Formula; Space group; Case; Theory; Remark; Result
SnSi5C6; P3m1; neutral Si vacancy (site 2 of 5), 48-atom cell; r2SCAN; doubtful: the moment doesn't fit the electron count, so bands are partly filled on this k-mesh; "net spin magnetic moment per cell 1.121 Bohr magnetons; maximum local spin moment 0.373 Bohr magnetons"
Y₂GeSiO₇; #8; neutral Y vacancy defect, 33-atom host supercell; PBE; -; "net spin magnetic moment per cell 2.999 Bohr magnetons; maximum local spin moment 0.459 Bohr magnetons"
ordered SnS₀.₅Se₁.₅; #164; Cl substitutional on Se (site 3 of 3), doped with 5.56% chlorine; PBE+D3(BJ); doubtful; "net spin magnetic moment per cell 0.231 Bohr magnetons; maximum local spin moment 0.017 Bohr magnetons"
B3 ZnO; -; N substitutional on O, doped with 3.7% nitrogen; PBEsol; -; "net spin magnetic moment per cell 1 Bohr magnetons; maximum local spin moment 0.270 Bohr magnetons"
ordered Mg₀.₂₅Cd₀.₂₅Zn₀.₅O; #38; Fe substitutional on Zn, doped with 12.5% iron; PBE; doubtful: the moment doesn't fit the electron count, so bands are partly filled on this k-mesh; "net spin magnetic moment per cell 4.453 Bohr magnetons; maximum local spin moment 3.718 Bohr magnetons"
AlTaO4; C2/m; Cl substituting for O (site 1 of 4), 1 in 24; PBEsol; -; net spin magnetic moment per cell 1 Bohr magnetons
Cs₂AgYCl₆; #139; Se substitutional on Cl, 1 of 18 replaced; PBEsol; -; "net spin magnetic moment per cell 1 Bohr magnetons; maximum local spin moment 0.430 Bohr magnetons"
InAl₂As₂Sb; #44; neutral H interstitial, 30-atom host supercell; LDA; doubtful; "net spin magnetic moment per cell 0.003 Bohr magnetons; maximum local spin moment 0.000 Bohr magnetons"
LiCr₃O₈; #58; neutral interstitial O, 48-atom host supercell; PBEsol; not the ground state; "net spin magnetic moment per cell 12 Bohr magnetons; maximum local spin moment 2.078 Bohr magnetons"
Cd6S5Te; P3m1; Li substituting for Cd (site 4 of 6), 16.7% Li; r²SCAN+D3(BJ); doubtful: the moment doesn't fit the electron count, so bands are partly filled on this k-mesh; "net spin magnetic moment per cell 0.576 Bohr magnetons; maximum local spin moment 0.311 Bohr magnetons"
zinc-blende AlP; #216; neutral Al vacancy defect, 54-atom host supercell; r2SCAN; doubtful: the moment doesn't fit the electron count, so bands are partly filled on this k-mesh; "net spin magnetic moment per cell 1.25 Bohr magnetons; maximum local spin moment 0.142 Bohr magnetons"
ordered BiSbS₁.₅Te₁.₅; -; Cl substitutional on S (next to 3 Sb) in a sheet, 1 of 6 replaced; HSE06; doubtful; "net spin magnetic moment per cell 0.000 Bohr magnetons; maximum local spin moment 0.000 Bohr magnetons"
ordered AlP₀.₅As₀.₅; #156; Zn substitutional on Al (site 3 of 6), 1 of 24 replaced; r2SCAN; doubtful: the moment doesn't fit the electron count, so bands are partly filled on this k-mesh; "net spin magnetic moment per cell 0.556 Bohr magnetons; maximum local spin moment 0.065 Bohr magnetons"
YScAl2N4; R-3m; C substituting for N (next to 3 Al and 3 Y), 1 in 16; HSE06; doubtful; "net spin magnetic moment per cell 0.250 Bohr magnetons; maximum local spin moment 0.087 Bohr magnetons"
marcasite-type RuP2; Pnnm; Co substituting for Ru, 12.5% Co; r2SCAN; -; "net spin magnetic moment per cell 1 Bohr magnetons; maximum local spin moment 0.787 Bohr magnetons"
C; -; substitutional N impurity in a sheet, 1 of 32 replaced; r2SCAN; doubtful: the moment doesn't fit the electron count, so bands are partly filled on this k-mesh; "net spin magnetic moment per cell 0.556 Bohr magnetons; maximum local spin moment 0.072 Bohr magnetons"
InGaAl₄As₆; #3; neutral As vacancy defect (next to 2 Al, 1 Ga and 1 In), 24-atom host supercell; PBE0; doubtful; "net spin magnetic moment per cell 0.000 Bohr magnetons; maximum local spin moment 0.000 Bohr magnetons"
Na₂Sr₂CS; #174; neutral interstitial C, 36-atom host supercell; PBEsol; doubtful; "net spin magnetic moment per cell 0.445 Bohr magnetons; maximum local spin moment 0.046 Bohr magnetons"
rutile MnF2; P42/mnm; Ni substituting for Mn, 1 in 8; PBE; -; "net spin magnetic moment per cell 3 Bohr magnetons; maximum local spin moment 4.886 Bohr magnetons"
Sc3InN4; R-3m; neutral In vacancy, 32-atom cell; r2SCAN; doubtful; "net spin magnetic moment per cell 0.406 Bohr magnetons; maximum local spin moment 0.050 Bohr magnetons"
zinc-blende AlAs; F-43m; neutral Al vacancy, 32-atom cell; PBEsol; doubtful: the moment doesn't fit the electron count, so bands are partly filled on this k-mesh; "net spin magnetic moment per cell 1.67 Bohr magnetons; maximum local spin moment 0.141 Bohr magnetons"
β-Si₃N₄; #176; Al substitutional on Si, 1 of 12 replaced; PBEsol; doubtful: the moment doesn't fit the electron count, so bands are partly filled on this k-mesh; "net spin magnetic moment per cell 0.851 Bohr magnetons; maximum local spin moment 0.145 Bohr magnetons"
SiO₂; #152; neutral H interstitial, 27-atom host supercell; PBE+D3(BJ); -; "net spin magnetic moment per cell 1 Bohr magnetons; maximum local spin moment 0.625 Bohr magnetons"
Ba2AlTaO6; Fm-3m; Cd substituting for Al, 1 in 4; PBEsol; doubtful; "net spin magnetic moment per cell 1 Bohr magnetons; maximum local spin moment 0.160 Bohr magnetons"